DFT results

| Crystal | Space group | Method | Bulk modulus [GPa] |
|---|---|---|---|
| GdCuHg22Cd8S32 | P-42m | r2SCAN+rVV10 | 61 |
| CsZr2(AsO4)3 | P213, No. 198 | r²SCAN | 73 |
| Ac2Al9 | Cmcm, No. 63 | r²SCAN | 69 |
| La3InTe2 | Immm, No. 71 | r2SCAN+rVV10 | 54 |